Calculated properties

- Al4LaLu3O12 (Im-3m, #229): HSE06 harmonic mean of the directional hole effective masses 0.753 mₑ
- BaCa4Te5 (C2/m, #12): r²SCAN harmonic mean of the directional hole effective masses 0.369 mₑ
- MgSSe2Te3Zn5 (Pm, #6): PBEsol harmonic mean of the directional hole effective masses 0.230 mₑ, mixing energy relative to MgZn5SSe5 and MgZn5STe5 in the Pm structure 18.67 meV per atom
- Cd3Zn2Se2Te3 (R3m): r²SCAN harmonic mean of the directional hole effective masses 0.292 mₑ